Computed values

[rev-vdW-DF2//r2SCAN+rVV10] α-quartz SiO2(0001) with 9.7 F per nm², etch step (*O)SiF3 + CF2(g) → SiF3-CF2-*O (CF2 inserting into the Si-O back bond; once the site has reacted with 1 HF), 1.44 nm² cell (remark: r2SCAN+rVV10 missed its lab check on barriers): intrinsic activation barrier (referenced to the adsorbed reactants) = 1.06 eV, energy of the transition state with respect to the infinitely separated reactants = 0.87 eV, reverse activation barrier = 1.45 eV, overall reaction barrier, taken as the greatest climb from any state to one after it = 1.06 eV
[rev-vdW-DF2//r2SCAN+rVV10] silicon (100)-(2×1) with a single bromine on each dimer atom, etch step (*Si)2SiBr2 + HBr(g) → (*Si)SiBr3 + *SiH (HBr breaking the Si-Si back bond; once the site has reacted with 1 HBr), 1.18 nm² surface cell (remark: r2SCAN+rVV10 missed its lab check on barriers; a lower path may exist; includes the strain of a crowded layer): ΔE‡ relative to the adsorbed state = 1.76 eV, ETS − E_separated reactants = 1.54 eV, reverse activation barrier, Ea,rev = 1.67 eV, overall activation barrier (maximum energy increase from any state to a subsequent one) = 1.76 eV
[ωB97M-V//r2SCAN+rVV10] amorphous Si3N4 surface with 4.3 NH2 nm⁻² and 4.3 NH nm⁻², reaction PH3 → PH2* + H* (with the H going to the surface's N, opening one of the surface's Si-N bonds), 1.16 nm² supercell (remark: r2SCAN+rVV10 missed its lab check on barriers; an unconfirmed saddle; its edge-sharing tetrahedra may be unusually reactive; one patch of a glass that a learned potential made; the saddle may be that of another motion; the slab has a lower form): ΔE‡ (from the adsorbed state) = 1.12 eV, energy of the transition state with respect to the separated reactants = 0.76 eV
[rev-vdW-DF2//r2SCAN+rVV10] Si0.5Ge0.5(100)-(2×1), with one H on each dimer atom, etch step (*Ge)(*Si)Si(OH)2 + H2O(g) → (*Si)Si(OH)3 + *GeH (H2O breaking the Si-Ge back bond; once the site has reacted with 1 H2O), at the Si that starts bonded to O at 1.64, O at 1.65, Si at 2.36 and Ge at 2.40 Å, whose 2.40 Å bond breaks, 1.22 nm² cell (remark: r2SCAN+rVV10 missed its lab check on barriers; one random arrangement of the alloy): intrinsic activation barrier (referenced to the adsorbed reactants) = 1.07 eV, energy of the transition state with respect to the infinitely separated reactants = 0.60 eV, reverse activation barrier = 1.12 eV